First-principles data

| formula | symmetry | case | method | remark | result |
|---|---|---|---|---|---|
| ramsdellite-type TiO₂ | - | +1.2% uniaxial strain parallel to [001] | r2SCAN+D3(BJ) | - | E_strain 0.396 meV/atom; uniaxial stress (+ tensile, − compressive) 0.972 GPa |
| CaPbAg₄Ge₂S₈ | #16 | - | MN15 | - | theoretical band gap 3.21 eV |
| SrLaZn₂Si₂ | #164 | - | SevenNet-l3i5 (machine-learned potential) | - | B0 57 GPa |
| La₂ScAlO₆ | #12 | - | r²SCAN | - | electron band mass 0.92 mₑ |
| Mg2ScSbO6 | R3 | - | PBEsol | - | static relative permittivity 12.8 |
| RuB | #187 | -1.6% uniaxial strain parallel to [112̄0] | PBEsol | - | atomic volume 9.8 A^3/atom |
| B19 MoRh | #51 | +2.4% uniaxial strain parallel to [100] | PET-MAD-S 1.6 (machine-learned potential) | - | E_strain 9.721 meV/atom; uniaxial stress (+ tensile, − compressive) 8.957 GPa |
| Hf2IrGa3 | R-3m | - | HSE06 | - | theoretical band gap 0.00 eV |
| CdAlSbSe | R3m | - | r²SCAN | without LO-TO splitting | highest Γ-point phonon frequency 343 cm⁻¹ |
| WZnAl2 | I-4m2 | - | PET-OMAD-S (machine-learned potential) | - | B0 153 GPa |
| Y₂MnZrS₆ | #146 | (101̄0) plane strained biaxially by -1.6% | HSE06 | - | maximum local spin moment 4.496 Bohr magnetons; E_strain 3.729 meV/atom; half-trace of the in-plane stress tensor (compression negative) -1.562 GPa |
| MoCu₂B₄ | #71 | +2.25% uniaxial strain parallel to [010] | PET-OMat-S (machine-learned potential) | - | E_strain 3.352 meV/atom; uniaxial stress (+ tensile, − compressive) 5.353 GPa |